crystal  symmetry  case  method  remark  result
amorphous SiO2 with 4.1 OH per nm²  -  HfCl4 adsorbed on a full inhibitor layer of trimethoxy(propyl)silane (bound by Si(nPr)(OMe)3 + H* → SiC5H13O2* + CH4O; 2.8 per nm²), 1.45 nm² cell, gas at 10 Pa  transition-state theory on optB88-vdW//r2SCAN+rVV10  not checked against measurements; one patch of a glass that a learned potential made; the slab has a lower form; with estimated vibrations  log10 of the equilibrium fractional coverage by the intact molecule, ignoring reactions (250 °C) -5.1
bond-breaking step that turns adsorbed OSiO into adsorbed SiO plus oxygen adatom on Al/Ni-terminated NiAl(110)  -  -  rev-vdW-DF2  not checked against measurements  reaction energy (each species adsorbed separately) 0.70 eV
one Mo atom on free-standing pristine monolayer 1H-MoS₂, at 2% biaxial tension  -  -  r2SCAN+rVV10  not checked against measurements; assumes that the spin changes freely  barrier to pass through the sheet from its deepest site 2.16 eV
amorphous InGaZnO4  -  Zn atom (bonded to 4 O at 1.91 to 2.06 Å), defect-free, quenched sample 1  r2SCAN with semicore states  such values missed their lab check; a learned potential made the glass  quadrupole coupling C_Q of ⁶⁷Zn 23.2 MHz
calcium-doped Hf₀.₅Zr₀.₅O₂ in the polar Pca2_1 phase, Ca on 3.12% of cation sites with compensating V_O on 1.56% of O sites  -  (001) film at +2% biaxial strain, one quasi-random Zr16Hf15CaO63 cell, uniform polarization reversal with oxygen crossing the cation planes, through Pbcm  HSE06 on r2SCAN+rVV10 geometries  not checked against measurements  switching barrier 189.4 meV per formula unit
W (110), bare  -  MoF6 adsorbed on a full inhibitor layer of bis(dimethylamino)dimethylsilane (bound by SiMe2(NMe2)2 → SiC4H12N* + C2H6N*; 1.3 per nm²), less one molecule per cell,, 1.48 nm² cell  transition-state theory on rev-vdW-DF2//r2SCAN+rVV10  not checked against measurements; with estimated vibrations  Arrhenius activation energy of molecular desorption (400 °C) 2.97 eV; log10 of the rate constant of molecular desorption in s⁻¹ (250 °C) -12.1; log10 of the rate constant of molecular desorption in s⁻¹ (400 °C) -5.7; log10 of the rate constant of molecular desorption in s⁻¹ (550 °C) -1.6
one In atom on suspended single-layer 1H-MoSe₂ with one O substituting for Se on the upper side  -  where it lands from above  r2SCAN+rVV10  this method missed its lab check  height above the sheet's mid-plane 3.28 Å
diamond cubic Si  Fd3̄m  Pt substitutional paired with an As substitutional (Pt_{Si}–As_{Si}), charge 0, spin 1/2, about Cs symmetry, nucleus: Si with 4 Si at 2.35 to 2.36 Å, 3.85 Å from the atom with the most spin, mean of 2 alike  HSE06 hybrid DFT  the isotropic part lacks core polarization  isotropic ²⁹Si hyperfine coupling a -29.8 MHz; axial ²⁹Si hyperfine coupling b (A∥ = a + 2b) -3.88 MHz
TaBr₅ on Al-terminated Al₃Ta(110)  -  -  optB88-vdW//rev-vdW-DF2  the same calculation in rev-vdW-DF2 missed its lab check  adsorption energy (negative if bound) -2.37 eV; formation energy (against Ta(s), HBr(g) and H2(g)) -6.65 eV
bare CoSi2(111), ending in a Si-Co-Si trilayer  -  O atom (bonded to C) of intact adsorbed CO, coverage 0.91 per nm²  RPBE ΔSCF on r2SCAN+rVV10 geometries  not checked against measurements  core-level O 1s binding-energy shift (relative to O bonded to C in gaseous CO, after adding the adsorbate-free surface's work function) -5.56 eV
a free-standing (011) film of 8 cation layers cut from monoclinic (P21/c) HfO2  -  with 1 × (3 O replaced by 2 N) on each face per 37 Å² cell  HSE06 on r2SCAN+rVV10 geometries  not checked against measurements; the k-mesh can miss a band edge  electron affinity (from the bulk band edge, mean of both faces) 0.91 eV
bare Ru(0001)  -  surface Ru atom (bonded to 9 Ru, and to N of the adsorbate; 0.1 Å above the adsorbate-free surface's top heavy atom; one of 4 alike) beside reacted Ta(NMe2)5 (split into C8H24N4Ta (on Ru) and C2H6N (on Ru)), coverage 0.99 per nm²  r2SCAN on r2SCAN+rVV10 geometries  other products may be lower  Bader charge of Ru (ground state) 0.02 e; Bader charge of Ru (with the core hole, counting its charge) -0.24 e; range of the initial-state Ru 3d5/2 shifts over the like atoms (highest less lowest) 0.06 eV
tetragonal NbRu  -  r2SCAN structure  r2SCAN + Boltzmann transport with a constant relaxation time  this method missed its lab check on Hall coefficients for a constant mean free path; the lattice has imaginary phonons at 295 K in one or more functionals; the mean Hall coefficient's sign depends on the scattering that is assumed  ordinary weak-field Hall coefficient at 295 K (negative if electron-like) (field along a) 0.369 ×10⁻¹⁰ m³/C; ordinary weak-field Hall coefficient at 295 K (negative if electron-like) (field along c) 0.745 ×10⁻¹⁰ m³/C; ordinary weak-field Hall coefficient at 295 K (negative if electron-like) (averaged over directions) 0.494 ×10⁻¹⁰ m³/C
cubic BAs  F-43m  Sb on B's site  DD-RSH-CAM  a further charge may be stable  highest stable charge 2 e; lowest stable charge 0.00 e
Si-terminated hexagonal MoSi₂(101̄1) with adsorbed CH₃NCH₂  -  -  rev-vdW-DF2  -  zero-point energy change on adsorption 0.08 eV; net Bader charge on the adsorbate -1.27 e; work function change on adsorption (one adsorbate per 1.07 nm²) -0.58 eV; highest harmonic wavenumber of the adsorbate 3026 cm-1
fcc Cu(111) / 6 atomic planes of Ta-terminated anti-CdI2-type Ta2N(0001) / fcc Cu(111) junction  -  listed from the bottom up, matched at 13:9:13 surface cells, strained by up to 0.8%, each crystal's close-packed rows turned from the last one's by 14° then 14°, the two leads aligned  r2SCAN meta-GGA  this method missed its lab check; an idealized interface  work of adhesion (between the Ta2N and the upper Cu) 3.95 J/m²
the reactant complex of the gas-phase abstraction Ir(EtCp)(cod) + OH → Ir(cyclo[CH2CH2CHCHCH2CHCHCH])(EtCp) + H2O  -  doublet; cod: 1,5-cyclooctadiene  ωB97X-D3(BJ)  -  C-H distance (bond that the reaction breaks) 1.10 Å; C-H Mayer bond order (bond that the reaction breaks) 0.94; O-H distance (bond that the reaction forms) 2.97 Å; O-H Mayer bond order (bond that the reaction forms) 0.00
gaseous TaF5(PH3)  -  name: pentafluoro(phosphine)tantalum  PBE0-D3(BJ)//ωB97X-D3(BJ)  not checked against measurements  vertical ionization energy 11.78 eV; adiabatic ionization energy (the cation is in loosely held pieces) 9.71 eV; vertical electron affinity 0.31 eV; adiabatic electron affinity 0.87 eV; anion vertical detachment energy 1.73 eV
amorphous Al2O3 with 7.2 OH per nm²  -  dicarbonyl(methylcyclopentadienyl)(nitrosyl)molybdenum adsorbed on a full inhibitor layer of (dimethylamino)trimethylsilane (bound by SiMe3(NMe2) + H* → SiC3H9* + C2H7N; 2.7 per nm²), less one molecule per cell,, 1.11 nm² cell  transition-state theory on rev-vdW-DF2//r2SCAN+rVV10  not checked against measurements; one patch of a glass that a learned potential made; the slab has a lower form; with estimated vibrations  log10 of the rate constant of molecular desorption in s⁻¹ (150 °C) 12.2
Pt3Bi2S2  I213  r2SCAN structure  r2SCAN + SOC  -  product ρλ of resistivity and mean free path (constant mean free path) 40.7 ×10⁻¹⁶ Ω m²
Pt2Al3  P-3m1  off-center Cl on Al's site, the 1a Al site  GGA-PBEsol  not checked against measurements  formation energy relative to that of Cl's most stable site (extreme Pt-rich limit, where a native defect costs no energy) 0.30 eV; formation energy relative to that of Cl's most stable site (extreme Al-rich limit, where a native defect costs no energy) 3.79 eV; formation energy relative to that of Cl's most stable site (chemical potentials midway between their two extremes) 1.91 eV
gaseous Si(vinyl)3  -  name: trivinylsilicon  PBE0-D3(BJ)//ωB97X-D3(BJ)  not checked against measurements  vertical ionization energy 6.74 eV; adiabatic ionization energy 6.12 eV; vertical electron affinity 0.83 eV; adiabatic electron affinity 1.17 eV; anion vertical detachment energy 1.76 eV
gaseous Sn(SH)  -  name: (sulfanyl)tin  ωB97X-D3(BJ)  -  Sn-S distance 2.393 Å
amorphous In2O3  -  O atom (bonded to 4 In; 2.76 Å from the defect) at interstitial H (charge -1; as a hydroxyl; nearest metals In at 2.4 Å, In at 2.5 Å, In at 2.6 Å, In at 2.8 Å and In at 3.1 Å)  r2SCAN meta-GGA  such values missed their lab check; a learned potential made the glass; the structure isn't a minimum in HSE06; metals trap two of the electrons, and in HSE06 such forms are almost never as stable as charge +1; includes a lasting rearrangement of the glass  quadrupole coupling C_Q of ¹⁷O 5.65 MHz; field-gradient asymmetry η 0.66